First-principles data

With r2SCAN+rVV10, we obtain for ScSiBi4 (P2/c) an average volume per atom of 29.9 A^3/atom.